G0W0@r²SCAN (with r²SCAN's spin-orbit coupling added) run on CdGe2Se (space group Pmn21, orthorhombic) finished: calculated smallest direct gap from G0W0 with spin-orbit coupling = 0.66 eV, smallest vertical gap minus band gap by single-shot GW including spin-orbit effects = 0.00 eV
G0W0@r²SCAN (with r²SCAN's spin-orbit coupling added) run on Nb3YO6 (space group P6322, hexagonal) finished: calculated smallest direct gap from G0W0 with spin-orbit coupling = 2.33 eV, smallest vertical gap minus band gap by single-shot GW including spin-orbit effects = 0.07 eV
G0W0@r²SCAN (with r²SCAN's spin-orbit coupling added) run on Ca4LiNaSb2O2 (space group Pmm2, orthorhombic) finished: calculated smallest direct gap from G0W0 with spin-orbit coupling = 2.07 eV, smallest vertical gap minus band gap by single-shot GW including spin-orbit effects = 0.00 eV
G0W0@r²SCAN (with r²SCAN's spin-orbit coupling added) run on Sn2OF2 (space group C2/m, monoclinic) finished: calculated smallest direct gap from G0W0 with spin-orbit coupling = 4.79 eV, smallest vertical gap minus band gap by single-shot GW including spin-orbit effects = 0.17 eV
G0W0@r²SCAN (with r²SCAN's spin-orbit coupling added) run on Be2GeSiN4 (space group Pmn21, orthorhombic) finished: calculated smallest direct gap from G0W0 with spin-orbit coupling = 6.50 eV, smallest vertical gap minus band gap by single-shot GW including spin-orbit effects = 0.00 eV
G0W0@r²SCAN (with r²SCAN's spin-orbit coupling added) run on MgGeTeO6 (space group P312) finished: calculated smallest direct gap from G0W0 with spin-orbit coupling = 3.00 eV, smallest vertical gap minus band gap by single-shot GW including spin-orbit effects = 0.00 eV
G0W0@r²SCAN (with r²SCAN's spin-orbit coupling added) run on AlInBeS4 (space group I-4, tetragonal) finished: calculated smallest direct gap from G0W0 with spin-orbit coupling = 4.20 eV, smallest vertical gap minus band gap by single-shot GW including spin-orbit effects = 0.00 eV
G0W0@r²SCAN (with r²SCAN's spin-orbit coupling added) run on silver niobate (space group R3c, rhombohedral) finished: calculated smallest direct gap from G0W0 with spin-orbit coupling = 3.48 eV, smallest vertical gap minus band gap by single-shot GW including spin-orbit effects = 0.06 eV
G0W0@r²SCAN run on phosphorus oxynitride (space group Cc, monoclinic) finished: calculated smallest direct gap from G0W0 with spin-orbit coupling = 8.70 eV, smallest vertical gap minus band gap by single-shot GW including spin-orbit effects = 0.60 eV
G0W0@r²SCAN (with r²SCAN's spin-orbit coupling added) run on WONI (space group Pnma) finished: calculated smallest direct gap from G0W0 with spin-orbit coupling = 1.18 eV, smallest vertical gap minus band gap by single-shot GW including spin-orbit effects = 0.08 eV
G0W0@r²SCAN (with r²SCAN's spin-orbit coupling added) run on paraelectric strontium bismuth tantalate (space group I4/mmm, tetragonal) finished: calculated smallest direct gap from G0W0 with spin-orbit coupling = 3.67 eV, smallest vertical gap minus band gap by single-shot GW including spin-orbit effects = 0.48 eV
G0W0@r²SCAN (with r²SCAN's spin-orbit coupling added) run on TcReTl2S4 (space group P1, triclinic) finished: calculated smallest direct gap from G0W0 with spin-orbit coupling = 1.34 eV, smallest vertical gap minus band gap by single-shot GW including spin-orbit effects = 0.23 eV
G0W0@r²SCAN (with r²SCAN's spin-orbit coupling added) run on PbSr3Se2S2 (space group P4/mmm, tetragonal) finished: calculated smallest direct gap from G0W0 with spin-orbit coupling = 1.13 eV, smallest vertical gap minus band gap by single-shot GW including spin-orbit effects = 0.00 eV
G0W0@r²SCAN (with r²SCAN's spin-orbit coupling added) run on In7As5S3 (space group Cm) finished: calculated smallest direct gap from G0W0 with spin-orbit coupling = 1.00 eV, smallest vertical gap minus band gap by single-shot GW including spin-orbit effects = 0.04 eV
G0W0@r²SCAN (with r²SCAN's spin-orbit coupling added) run on Zn2SiSe4 (space group I-42m, tetragonal) finished: calculated smallest direct gap from G0W0 with spin-orbit coupling = 3.61 eV, smallest vertical gap minus band gap by single-shot GW including spin-orbit effects = 0.00 eV
G0W0@r²SCAN (with r²SCAN's spin-orbit coupling added) run on HfO2 (space group Pmn21) finished: calculated smallest direct gap from G0W0 with spin-orbit coupling = 6.09 eV, smallest vertical gap minus band gap by single-shot GW including spin-orbit effects = 0.26 eV
G0W0@r²SCAN (with r²SCAN's spin-orbit coupling added) run on InLiSi (space group F-43m, cubic) finished: calculated smallest direct gap from G0W0 with spin-orbit coupling = 1.24 eV, smallest vertical gap minus band gap by single-shot GW including spin-orbit effects = 0.67 eV
G0W0@r²SCAN (with r²SCAN's spin-orbit coupling added) run on LiI (space group Fm-3m) finished: calculated smallest direct gap from G0W0 with spin-orbit coupling = 6.16 eV, smallest vertical gap minus band gap by single-shot GW including spin-orbit effects = 0.00 eV
G0W0@r²SCAN (with r²SCAN's spin-orbit coupling added) run on Na3BiSb2Se6 (space group P-1) finished: calculated smallest direct gap from G0W0 with spin-orbit coupling = 1.64 eV, smallest vertical gap minus band gap by single-shot GW including spin-orbit effects = 0.11 eV
G0W0@r²SCAN run on SiBO2N (space group Ima2) finished: calculated smallest direct gap from G0W0 with spin-orbit coupling = 7.82 eV, smallest vertical gap minus band gap by single-shot GW including spin-orbit effects = 0.41 eV
G0W0@r²SCAN (with r²SCAN's spin-orbit coupling added) run on GaGeSiP (space group R3m) finished: calculated smallest direct gap from G0W0 with spin-orbit coupling = 1.84 eV, smallest vertical gap minus band gap by single-shot GW including spin-orbit effects = 0.47 eV
G0W0@r²SCAN run on BPON2 (space group Cc) finished: calculated smallest direct gap from G0W0 with spin-orbit coupling = 6.99 eV, smallest vertical gap minus band gap by single-shot GW including spin-orbit effects = 0.20 eV
G0W0@r²SCAN (with r²SCAN's spin-orbit coupling added) run on double perovskite AlSr2SbO6 finished: calculated smallest direct gap from G0W0 with spin-orbit coupling = 5.06 eV, smallest vertical gap minus band gap by single-shot GW including spin-orbit effects = 0.00 eV
G0W0@r²SCAN (with r²SCAN's spin-orbit coupling added) run on AlGeO3 (space group C2/m) finished: calculated smallest direct gap from G0W0 with spin-orbit coupling = 7.35 eV, smallest vertical gap minus band gap by single-shot GW including spin-orbit effects = 0.30 eV